We ran r2SCAN on La3O3S in R-3 (absolute temperature 600 K) and found that its lattice thermal conductivity is 4.1 W/(m K), its isotopically pure lattice thermal conductivity is 4.1 W/(m K), its lattice thermal conductivity in 100 nm grains is 2.8 W/(m K), its lattice thermal diffusivity is 2.1 mm²/s, its isochoric heat capacity is 1.90 MJ/(m³ K) and its heat capacity weighted anharmonic linewidth percent of frequency is 4.4.